Computed values

Task: estimate the DFT-HSE06 result for K2TeBr6 [I4/m].
Answer: calculated smallest direct gap 3.131 eV

Task: estimate the DD-r²SCANH result for trigonal Ba3HfSn2O9 [#164].
Answer: calculated smallest direct gap 5.712 eV

Q: What does DD-RSH-CAM+SOC give for SbClBr2 [P1]?
A: The calculated smallest direct gap is 4.768 eV.

Task: estimate the DFT-PBEsol result for orthorhombic AlNbO4 [#30].
Answer: calculated smallest direct gap 3.349 eV

Q: What does GW (G0W0@r²SCAN) give for tetragonal GaVO4 [#141] (at the lattice parameters of ScVO4)?
A: The calculated smallest direct gap is 4.141 eV.

Task: estimate the DFT-PBEsol result for MgAl2O4 spinel (biaxial ε∥ = -3%, (110) plane).
Answer: calculated smallest direct gap 5.327 eV

Task: estimate the vdW-DF3-opt2 result for orthorhombic Zn2ScNO2 [#36] (at the lattice parameters of Zn2GaNO2).
Answer: calculated smallest direct gap 2.595 eV

Q: What does HISS+SOC give for monoclinic Hg3SSeTe [#8] (remark: doubtful: the gap is so narrow that the bands may be crossed or inverted)?
A: The calculated smallest direct gap is 0.095 eV.